Simulation summary

Compound; Symmetry; Case; Functional; Result
delta′-Ti2N; I41/amd; (110) surface, 4.4 Å film; DFT-PBEsol; "mean distance to the nearest neighbour 1.955 Å; distance between the film's outermost nuclei 2.831 Å; shortest distance between two atoms 1.918 Å"
SnSi5C3Ge3; P1; -; DFT-PBEsol; density of states within about 0.4 eV of the Fermi level 0.111 states/eV per atom